Computed values

Al2Ga2N3P (space group Pm, No. 6) / r2SCAN meta-GGA / cell volume per atom: 12.9 Å^3/atom
ZrSHCl (space group R3m, No. 160), neutral native Cl interstitial, simulation box of 28 atoms / rev-vdW-DF2 (remark: doubtful) / total magnetization of the cell: 0.323 μB / largest single-site spin moment (m_max): 0.070 μB
Co5Ni4Cu2Ag (space group Cm, No. 8) / r2SCAN meta-GGA / average DOS within approximately ±0.4 eV of the Fermi level: 0.834 states/eV per atom / spin polarization around the Fermi energy: -65.43 % / largest single-site spin moment (m_max): 2.028 μB
La2Rh2Pd (space group P4/mbm, No. 127), (1 0 0) slab, slab thickness = 3.7 Å / r2SCAN+SOC / computed band-gap energy: 0.00 eV
Rb2TiCl4Br2 (space group I4/mmm), (100) surface, 3.6 Å film / DFT (PBEsol) / conduction band minimum below the vacuum level: 4.60 eV
FeCoPtNi (space group R3m, No. 160), (11-20) slab, slab thickness = 5.2 Å / r2SCAN meta-GGA / magnetization M: 1.56 Bohr magnetons per atom
Ga7P6As (space group Cm, No. 8), Ge incorporated on the P sublattice (site 4 of 6), sublattice concentration 1/12 / DFT-LDA (remark: doubtful: it includes the strain energy of another functional's geometry) / ΔE_sub: 1.42 eV
Mn2NiAl3 (space group P4/mmm, No. 123), (1 1 0) slab, slab thickness = 7.8 Å / HSE06 hybrid DFT / magnetization M: 1.21 Bohr magnetons per atom